Computed values

Formula & Symmetry & Functional & Result \\
\hline
Ca2 N1 Sr1 Zn1 & No. 123 & r2SCAN+rVV10 & first-neighbor distance r(Ca–N) 2.44 Å; first-neighbor distance r(Sr–N) 2.60 Å; first-neighbor distance r(Sr–Zn) 3.45 Å \\
Ga2 Pd8 Si1 & No. 12 & r2SCAN & first-neighbor distance r(Pd–Si) 2.38 Å; first-neighbor distance r(Pd–Ga) 2.47 Å \\
Rb2NaSbCl6 & Fm-3m & r2SCAN+rVV10 & first-neighbor distance r(Sb–Cl) 2.63 Å; first-neighbor distance r(Na–Cl) 2.66 Å; first-neighbor distance r(Rb–Cl) 3.74 Å \\
C₄H₁₂Co₂N₂O₈P₂ & No. 2 & r2SCAN+U+rVV10 & first-neighbor distance r(N–H) 1.03 Å; first-neighbor distance r(H–C) 1.09 Å; first-neighbor distance r(P–O) 1.52 Å; first-neighbor distance r(Co–O) 1.92 Å \\
half-Heusler VCoSn & - & r2SCAN & first-neighbor distance r(Co–Sn) 2.49 Å; first-neighbor distance r(V–Co) 2.49 Å \\
As2 Mg1 Ra2 & No. 72 & r2SCAN+rVV10 & first-neighbor distance r(Mg–As) 2.69 Å; first-neighbor distance r(Ra–As) 3.44 Å \\
Ga5 Rh4 Y2 & No. 69 & r2SCAN & first-neighbor distance r(Rh–Ga) 2.48 Å; first-neighbor distance r(Y–Rh) 3.07 Å \\
Bi1 Cs1 Ge1 S4 & No. 14 & r2SCAN+rVV10 & first-neighbor distance r(Ge–S) 2.20 Å; first-neighbor distance r(Bi–S) 2.74 Å; first-neighbor distance r(Cs–S) 3.45 Å \\